Computed values

clean, distorted cubic TaN(100) surface, W atom (bonded to 6 F, and to N and Ta of the surface) of intact adsorbed WF6, at a coverage of 0.65/nm² / RPBE ΔSCF on r²SCAN+rVV10 geometries (remark: not checked against measurements; the thin slab distorts; the surface is metastable, as it has a lower form; a lower magnetic state wasn't used; the slab is probably too thin, so it may be 0.4 eV off; a bond of the surface opens; less sure for a transition metal in a compound) / W 4f7/2 BE shift from W with 6 bonded F neighbors in WF6 vapor (WF of the adsorbate-free surface added) -8.62 eV
β-Si3N4 (0001) facet functionalized with NH2 at 6.0/nm² and NH at 6.0/nm², W atom (in C8H20N3W; bonded to 3 N, and to N of the surface) of the adsorbed product of the step N-W(NtBu)2(NMe2)* + NH3 → N-W(NtBu)2(NH2)* + HNMe2 (earlier: W(NtBu)2(NMe2)2 binds at N-H and loses NMe2 as HNMe2), at a coverage of 0.67/nm² / r²SCAN ΔSCF on r²SCAN+rVV10 geometries (remark: not checked against measurements; the product may have lower forms; less sure for a transition metal in a compound) / core-level W 4f7/2 binding-energy shift (relative to W bonded to 4 N in gaseous W(NtBu)2(NMe2)2) -0.67 eV / initial-state part of the W 4f7/2 shift (relative to W bonded to 4 N in gaseous W(NtBu)2(NMe2)2) 0.05 eV / final-state (screening) part of the W 4f7/2 shift (relative to W bonded to 4 N in gaseous W(NtBu)2(NMe2)2) -0.72 eV